{"formula": "Ca3Au2AgIn3", "sg": "P31m", "case": "neutral Au-on-In antisite, 27-atom cell", "xc": "OFR2", "average DOS within approximately ±0.4 eV of the Fermi level [states/eV per atom]": 0.503}
{"formula": "Cu5Ge", "sg": "C2/m", "case": "neutral Cu-on-Ge antisite, 36-atom cell", "xc": "HSE06", "average DOS within approximately ±0.4 eV of the Fermi level [states/eV per atom]": 0.240}
{"formula": "V5Mo3", "sg": "P4/mmm, tetragonal", "case": "substitutional Nb on the Mo site (Nb_Mo) (site 2 of 2), 1 in 12", "xc": "PBEsol", "average DOS within approximately ±0.4 eV of the Fermi level [states/eV per atom]": 1.126}
{"formula": "WMn2", "sg": "P63/mmc", "case": "Co substituting for Mn (site 1 of 2), 4.17% Co", "xc": "HSE12", "average DOS within approximately ±0.4 eV of the Fermi level [states/eV per atom]": 0.615}
{"formula": "MgFeIr2", "sg": "P4/mmm", "case": "neutral Fe-on-Ir antisite, 32-atom cell", "xc": "MS-B86bl", "average DOS within approximately ±0.4 eV of the Fermi level [states/eV per atom]": 0.759, "DOS spin polarization near E_F [%]": -1.39, "cell spin magnetic moment [Bohr magnetons]": 2.746, "maximum local spin moment [Bohr magnetons]": 2.645}
{"formula": "EuMgAl3", "sg": "F222, orthorhombic", "xc": "HSE06", "average DOS within approximately ±0.4 eV of the Fermi level [states/eV per atom]": 0.238, "DOS spin polarization near E_F [%]": 4.34, "maximum local spin moment [Bohr magnetons]": 6.995}
{"formula": "Cu3Al", "sg": "P6_3/mmc, hexagonal", "xc": "MGGAC", "average DOS within approximately ±0.4 eV of the Fermi level [states/eV per atom]": 0.279}
{"formula": "Sn3Ge3Si", "sg": "Imm2, orthorhombic", "case": "neutral Sn-site vacancy (VSn) (site 2 of 6), 28-atom cell", "xc": "rev-vdW-DF2", "average DOS within approximately ±0.4 eV of the Fermi level [states/eV per atom]": 0.207}